With rev-vdW-DF2, we obtain for AlTi2 [P6_3/mmc] a DOS within ~0.2 eV of EF of 1.149 states/eV per atom.
Calculations on PNS [I2_12_12_1] with HSE06 hybrid DFT yield a computed band gap of 3.68 eV.